Hf2PdSi2 (C2/m), (100) surface, 8.9 Å film | GGA-PBEsol | surface energy: 2.30 J/m2